{"compound": "a single Au adatom on Ta(110) under 1.5% of biaxial compression", "method": "RPBE", "remark": "not checked against measurements", "hopping diffusion barrier in the easiest direction [eV]": 0.342}
{"compound": "a single W adatom on Al(111) with Sn in a quarter of its top layer", "method": "RPBE", "remark": "not checked against measurements; the adatom is metastable, as it's lower once it enters or rearranges the surface; it may sink or react before it hops; the adatom is partly embedded, or the surface buckles under it; the added element's arrangement is assumed", "hopping diffusion barrier in the easiest direction [eV]": 1.386, "barrier for exchange with a surface atom [eV]": 0.437}
{"compound": "a single B adatom on bare TaC(100)", "method": "r2SCAN+rVV10", "remark": "this method missed its lab check on barriers", "hopping diffusion barrier in the easiest direction [eV]": 0.350}
{"compound": "a single Y adatom on monolayer WS2", "method": "PBEsol", "remark": "the same calculation in r2SCAN+rVV10 missed its lab check on barriers; assumes that the spin changes freely along the path", "hopping diffusion barrier in the easiest direction [eV]": 0.558}
{"compound": "single Cu atom adsorbed on a two-monolayer pseudomorphic Cu film on Pt(111)", "method": "r2SCAN+rVV10", "remark": "not checked against measurements; it's partly embedded in the top layer; the slab's magnetism may be an artefact; the added element's arrangement is assumed", "hopping diffusion barrier in the easiest direction [eV]": 0.199, "barrier for exchange with a surface atom [eV]": 0.093}
{"compound": "single Al adatom on 3%-biaxially-tensile-strained graphene", "method": "rev-vdW-DF2", "remark": "the same calculation in r2SCAN+rVV10 missed its lab check on barriers", "hopping diffusion barrier in the easiest direction [eV]": 0.096}
{"compound": "isolated Pt adatom on Ti(0001) under 1.5% biaxial compressive strain", "method": "r2SCAN+rVV10", "remark": "not checked against measurements", "hopping diffusion barrier in the easiest direction [eV]": 0.188}
{"compound": "a single Re adatom on Rh(110)", "method": "RPBE", "remark": "the same calculation in r2SCAN+rVV10 missed its lab check on barriers; the adatom is metastable, as it's lower once it enters or rearranges the surface; it may sink or react before it hops", "hopping diffusion barrier in the easiest direction [eV]": 0.481, "hopping diffusion barrier in the second easiest direction [eV]": 2.007, "barrier for exchange with a surface atom [eV]": 0.449}